With Boltzmann transport with scattering in proportion to the density of states (r²SCAN's bands fitted to HSE06's, with spin-orbit coupling), we obtain for CdBe2Se3 (space group Cmc21) (temperature: 900, bands: hse06, doping: 20) an n-type Seebeck coefficient S (n = 10²⁰ cm⁻³, T = 900 K, scattering rate ∝ DOS) of -49 μV/K and a Seebeck coefficient at 900 K and a hole concentration of 10²⁰ cm⁻³ (scattering rate proportional to the DOS) of 174 μV/K.